| compound | symmetry | case | method | result |
|---|---|---|---|---|
| orthorhombic Hf4PdCu | Cmmm, #65 | Zn replacing Cu (ZnCu), site fraction 1/6 | MS-PBEl | electronic DOS in a window of about ±0.4 eV centered on the Fermi energy 0.605 states/eV per atom |
| hexagonal ScPt2Sn | P63/mmc, #194 | neutral interstitial Sc (Sc_i), 32-atom host supercell | HSE06 | electronic DOS in a window of about ±0.4 eV centered on the Fermi energy 0.226 states/eV per atom |
| Nb8As3P5 | Pmm2 | Sb substituting for P (site 3 of 5), 10% Sb | PBEsol | electronic DOS in a window of about ±0.4 eV centered on the Fermi energy 0.289 states/eV per atom |
| orthorhombic Au4AgCu2 | Pbam, #55 | - | LDA | electronic DOS in a window of about ±0.4 eV centered on the Fermi energy 0.307 states/eV per atom |
| trigonal Pt7Cu2 | P-31m, #162 | Ni replacing Cu (NiCu), site fraction 1/6 | r²SCAN+rVV10 | electronic DOS in a window of about ±0.4 eV centered on the Fermi energy 0.995 states/eV per atom; spin polarization P close to the Fermi level -4.77 %; maximum atom-resolved spin moment 1.269 μB |
| tetragonal Mg2NdSi2 | P4/mmm, #123 | - | PBEsol | electronic DOS in a window of about ±0.4 eV centered on the Fermi energy 1.421 states/eV per atom; spin polarization P close to the Fermi level 77.51 %; maximum atom-resolved spin moment 3.281 μB |
| tetragonal VMoRu | P4/nmm, #129 | - | r²SCAN+rVV10 | electronic DOS in a window of about ±0.4 eV centered on the Fermi energy 0.695 states/eV per atom |
| tetragonal TiNbMo6 | P4/mmm, #123 | W replacing Mo (WMo) (site 2 of 3), site fraction 1/24 | HSE06 | electronic DOS in a window of about ±0.4 eV centered on the Fermi energy 0.524 states/eV per atom |
| hexagonal Zr5Sn3S | P63/mcm, #193 | neutral Zr-on-Sn antisite defect (ZrSn), 36-atom host supercell | PBEsol | electronic DOS in a window of about ±0.4 eV centered on the Fermi energy 0.574 states/eV per atom |
| Nb | Im-3m | As substituting for Nb, 12.5% As | PBEsol | electronic DOS in a window of about ±0.4 eV centered on the Fermi energy 0.677 states/eV per atom |
| trigonal TiMo3S2Te6 | P3m1, #156 | - | LDA | electronic DOS in a window of about ±0.4 eV centered on the Fermi energy 0.337 states/eV per atom |
| AlB2-type YSi2 | - | Li replacing Si (LiSi), x_Li = 6.25% | r²SCAN+SOC | electronic DOS in a window of about ±0.4 eV centered on the Fermi energy 0.440 states/eV per atom |